compound & symmetry & system & theory & remark & Ea for diffusion at constant cv [eV] \\
\hline
Al1 Sc1 & Pm3̄m & vacancy-mediated migration of Pt, substitutional on the Al site, paired with V_Al & RPBE on r2SCAN geometries & the same calculation in r2SCAN missed its lab check; the whole cell distorts, so it may depend on the cell's size; an upper bound & 2.18 \\